Simulation summary

- an isolated pair of neutral Mg and Xe atoms, lowest electronic state found, positive if the Xe end is positive: scalar-relativistic r2SCAN electric dipole moment μ(r = 1.1 Å) 4.93 D, electric dipole moment μ(r = 1.2 Å) 4.88 D, electric dipole moment μ(r = 1.3 Å) 4.94 D, electric dipole moment μ(r = 1.4 Å) 5.09 D, electric dipole moment μ(r = 1.5 Å) 5.27 D, electric dipole moment μ(r = 1.6 Å) 5.45 D